DFT results

Crystal & Symmetry & System & Method & Remark & Result \\
\hline
rock-salt ScSb & - & - & AM05 & - & density of states within about 0.2 eV of the Fermi level 0.185 states/eV per atom; mean Fermi velocity 6.859 10⁵ m/s; shear modulus (Hill average) 36.99 GPa; Young's modulus (Hill average) 94.68 GPa; elastic constant C11 169.5 GPa; elastic constant C12 22.76 GPa \\
cubic Ag$_3$Ta & Pm$\bar{3}$m, #221 & - & DFT-LDA & - & density of states within about 0.2 eV of the Fermi level 1.827 states/eV per atom; mean Fermi velocity 2.157 10⁵ m/s \\
CsCl-type CuPd & - & at a pressure of 5 GPa & DFT (PBE) & doubtful & density of states within about 0.2 eV of the Fermi level 0.658 states/eV per atom \\
NiCu & I41/amd & - & r2SCAN meta-GGA & doubtful & density of states within about 0.2 eV of the Fermi level 1.048 states/eV per atom \\
tetragonal TiMoHf$_2$N$_4$ & I4/mmm, #139 & at the lattice parameters of Hf$_2$ZrTiN$_4$ & DFT (PBEsol) & - & density of states within about 0.2 eV of the Fermi level 0.607 states/eV per atom \\
CsCl-type AlRh & - & - & DFT (PBEsol) & - & density of states within about 0.2 eV of the Fermi level 0.266 states/eV per atom; mean Fermi velocity 5.701 10⁵ m/s; Drude plasma energy (mean over directions) 4.912 eV; resistivity times mean free path, ρλ (mean over directions) 17.05 10⁻¹⁶ Ω m² \\
hexagonal Cu$_3$Al & P$\bar{6}$m2, #187 & at the lattice parameters of NiCu$_3$ & r2SCAN meta-GGA & - & density of states within about 0.2 eV of the Fermi level 0.249 states/eV per atom; mean Fermi velocity 8.140 10⁵ m/s; Drude plasma energy (mean over directions) 7.507 eV; Drude plasma energy (in the basal plane) 7.208 eV; Drude plasma energy (along c) 8.071 eV; resistivity times mean free path, ρλ (mean over directions) 9.119 10⁻¹⁶ Ω m² \\
rhombohedral NbTaC$_2$ & R$\bar{3}$m, #166 & - & LDA (VWN) & - & density of states within about 0.2 eV of the Fermi level 0.340 states/eV per atom; mean Fermi velocity 7.617 10⁵ m/s \\